Relaxed structures from a DFT study of these cases:
- interstitial F in Ru2Al3 (I4/mmm)
- off-center F on Al's site in Ru2Al3 (I4/mmm)
- off-center F on Ru's site in Ru2Al3 (I4/mmm)
- F at a vacancy of Ru near Ru on Al's site in Ru2Al3 (I4/mmm)

They can include metastable forms and reference structures, such as a clean host or a free molecule. Learned potentials proposed many of the starting structures, and made any amorphous part.

A periodic cell (Al146FRu98, net moment 1.9 μB), relaxed in r2SCAN:
245
Lattice="0 0 -14.2891 -10.7692 -10.7692 7.1445 -10.7692 10.7692 7.1445" pbc="T T T"
Ru -1.558 -1.526 -12.787
Ru -1.554 1.554 -12.777
Al -0.02 0.02 -11.566
Al -3.093 -3.09 -11.508
Al -3.096 0.007 -11.506
Al -3.091 3.091 -11.507
Al -4.618 -4.617 -9.912
Al -4.621 -1.542 -9.915
Al -4.621 1.542 -9.91
Al -1.551 1.551 -9.921
Al -4.615 4.615 -9.912
Ru -6.152 -6.15 -8.655
Ru -6.156 -3.076 -8.656
Ru -3.075 -3.076 -8.662
Ru -6.155 -0.001 -8.656
Ru -3.072 -0.002 -8.667
Ru -6.157 3.077 -8.657
Ru -3.081 3.081 -8.653
Ru -6.147 6.147 -8.657
Ru -0.013 0.013 -8.641
Al -7.686 -7.68 -7.15
Al -7.68 4.608 -7.15
Al -7.697 -4.612 -7.145
Al -4.614 -4.611 -7.147
Al -7.694 -1.538 -7.144
Al -4.615 -1.537 -7.147
Al -1.542 -1.537 -7.141
Al -7.689 1.537 -7.145
Al -4.616 1.535 -7.146
Al -1.543 1.543 -7.14
Al -4.611 4.611 -7.145
Al -7.674 7.674 -7.149
Ru -10.719 10.719 -7.097
Ru -9.243 -9.211 -5.642
Ru -12.313 -6.152 -5.629
Ru -9.226 -6.149 -5.627
Ru -6.152 -6.149 -5.638
Ru -12.309 -3.078 -5.632
Ru -9.231 -3.076 -5.632
Ru -6.155 -3.075 -5.635
Ru -3.08 -3.079 -5.634
Ru -12.309 -0.001 -5.634
Ru -9.232 -0.001 -5.634
Ru -6.153 0 -5.632
Ru -3.075 0 -5.63
Ru -12.309 3.076 -5.633
Ru -9.232 3.069 -5.635
Ru -6.154 3.075 -5.632
Ru -3.076 3.076 -5.635
Ru -9.233 6.144 -5.642
Ru -6.142 6.142 -5.645
Ru -12.319 6.15 -5.645
Al -10.776 -7.673 -4.361
Al -7.679 -7.676 -4.364
Al -13.849 -4.612 -4.372
Al -10.77 -4.612 -4.373
Al -7.691 -4.612 -4.373
Al -4.62 -4.618 -4.378
Al -13.847 -1.538 -4.375
Al -10.77 -1.537 -4.375
Al -7.693 -1.537 -4.374
Al -4.618 -1.54 -4.377
Al -1.549 -1.545 -4.367
Al -13.848 1.536 -4.373
Al -10.77 1.536 -4.374
Al -7.692 1.536 -4.373
Al -4.616 1.54 -4.375
Al -1.543 1.543 -4.376
Al -13.851 4.613 -4.377
Al -10.773 4.61 -4.373
Al -7.691 4.611 -4.373
Al -4.608 4.608 -4.375
Al -10.807 7.655 -4.407
Al -7.657 7.657 -4.412
F -9.234 9.234 -4.323
Al -6.152 -6.151 -2.767
Al -12.311 -6.148 -2.766
Al -9.228 -6.148 -2.77
Al -15.39 -3.07 -2.769
Al -12.308 -3.074 -2.77
Al -9.232 -3.074 -2.771
Al -6.155 -3.076 -2.772
Al -3.089 -3.087 -2.781
Al -15.391 -0.004 -2.769
Al -12.308 -0.002 -2.77
Al -9.231 0 -2.77
Al -6.153 -0.001 -2.771
Al -3.081 0.002 -2.776
Al 0 0 -2.783
Al -15.385 3.079 -2.772
Al -12.308 3.077 -2.772
Al -9.231 3.074 -2.775
Al -6.153 3.079 -2.771
Al -3.072 3.072 -2.77
Al -12.321 6.141 -2.766
Al -6.139 6.139 -2.771
Al -9.231 6.177 -2.792
Al -12.293 9.229 -2.79
Al -9.227 9.227 -2.515
Ru -10.767 -7.697 -1.522
Ru -7.693 -7.694 -1.517
Ru -13.846 -4.613 -1.513
Ru -10.769 -4.614 -1.512
Ru -7.693 -4.613 -1.511
Ru -4.619 -4.617 -1.511
Ru -16.941 -1.539 -1.494
Ru -13.851 -1.537 -1.508
Ru -10.77 -1.537 -1.508
Ru -7.691 -1.537 -1.513
Ru -4.613 -1.54 -1.516
Ru -16.926 1.544 -1.516
Ru -13.848 1.538 -1.516
Ru -10.768 1.539 -1.512
Ru -7.688 1.54 -1.514
Ru -4.609 1.54 -1.515
Ru -1.508 1.508 -1.48
Ru -13.849 4.611 -1.51
Ru -10.766 4.62 -1.521
Ru -7.695 4.62 -1.522
Ru -4.609 4.609 -1.508
Ru -10.785 7.68 -1.495
Ru -7.676 7.676 -1.496
Al -9.232 -9.228 0.004
Al -12.304 -6.153 -0.001
Al -9.232 -6.154 -0.003
Al -6.158 -6.156 -0.002
Al -15.377 -3.089 -0.006
Al -12.306 -3.08 0
Al -9.231 -3.075 0
Al -6.157 -3.073 -0.001
Al -3.089 -3.083 -0.006
Al -18.482 0.008 0.004
Al -15.38 0.016 -0.007
Al -12.307 0.004 -0.001
Al -9.228 0.001 0
Al -6.155 0 0.001
Al -3.095 0.008 -0.003
Al -15.38 3.078 -0.004
Al -12.305 3.078 -0.003
Al -9.23 3.077 -0.004
Al -6.159 3.076 -0.002
Al -3.077 3.077 0.003
Al -12.315 6.145 0.006
Al -6.143 6.143 0.003
Al -9.233 6.151 -0.001
Al -9.23 9.23 0.074
Ru -10.769 -7.694 1.515
Ru -7.69 -7.689 1.51
Ru -13.844 -4.615 1.512
Ru -10.769 -4.616 1.512
Ru -7.694 -4.614 1.51
Ru -4.62 -4.617 1.507
Ru -16.913 -1.536 1.502
Ru -13.838 -1.538 1.51
Ru -10.768 -1.538 1.51
Ru -7.693 -1.538 1.513
Ru -4.621 -1.543 1.518
Ru -16.919 1.55 1.499
Ru -13.846 1.539 1.511
Ru -10.768 1.54 1.511
Ru -7.691 1.54 1.512
Ru -4.617 1.544 1.516
Ru -13.847 4.614 1.509
Ru -10.768 4.615 1.509
Ru -7.694 4.615 1.509
Ru -4.615 4.615 1.508
Ru -10.771 7.69 1.526
Ru -7.684 7.684 1.517
Ru -10.767 10.767 1.535
Al -18.424 0.038 2.738
Al -9.224 -9.22 2.777
Al -12.31 -6.153 2.769
Al -9.229 -6.151 2.768
Al -6.151 -6.149 2.766
Al -15.38 -3.078 2.772
Al -12.305 -3.077 2.771
Al -9.232 -3.076 2.771
Al -6.157 -3.079 2.771
Al -15.379 0.004 2.772
Al -12.305 0.001 2.771
Al -9.232 0 2.769
Al -6.157 0.001 2.772
Al -15.382 3.082 2.767
Al -12.305 3.078 2.772
Al -9.231 3.078 2.77
Al -6.158 3.08 2.773
Al -12.315 6.145 2.769
Al -6.144 6.144 2.769
Al -9.229 6.15 2.767
Al -9.216 9.216 2.785
Al -10.771 -7.689 4.369
Al -7.682 -7.681 4.364
Al -13.848 -4.616 4.373
Al -10.769 -4.616 4.373
Al -7.693 -4.614 4.373
Al -16.947 -1.538 4.352
Al -13.844 -1.538 4.37
Al -10.769 -1.538 4.375
Al -7.695 -1.537 4.374
Al -19.998 1.524 4.354
Al -13.846 1.539 4.373
Al -10.768 1.539 4.374
Al -7.695 1.539 4.374
Al -16.91 1.551 4.378
Al -13.848 4.615 4.372
Al -10.766 4.621 4.376
Al -7.699 4.621 4.376
Al -10.778 7.676 4.364
Al -7.668 7.668 4.362
Ru -12.309 -6.16 5.63
Ru -9.229 -6.157 5.628
Ru -15.39 -3.074 5.623
Ru -12.309 -3.081 5.63
Ru -9.232 -3.079 5.632
Ru -18.449 0.016 5.649
Ru -15.389 -0.003 5.623
Ru -12.308 -0.001 5.633
Ru -9.232 0.001 5.636
Ru -15.381 3.08 5.635
Ru -12.308 3.078 5.629
Ru -9.232 3.082 5.636
Ru -12.313 6.157 5.629
Ru -12.31 9.225 5.628
Ru -9.232 9.232 5.635
Ru -9.23 6.172 5.651
Al -10.777 -7.674 7.142
Al -13.846 -4.61 7.143
Al -10.769 -4.614 7.145
Al -16.92 -1.536 7.144
Al -13.846 -1.54 7.141
Al -10.77 -1.541 7.145
Al -13.847 1.536 7.142
Al -10.774 1.538 7.144
Al -13.847 4.611 7.141
Al -10.786 4.611 7.138
Al -10.777 7.713 7.148
Al -16.914 1.545 7.15
Ru -15.384 -3.076 8.653
Ru -18.459 0.002 8.671
Ru -15.384 -0.001 8.653
Ru -15.383 3.078 8.653
Al -16.919 -1.54 9.912
Al -16.914 1.545 9.913
Al -18.446 0.009 11.508
Ru -19.994 1.541 12.773
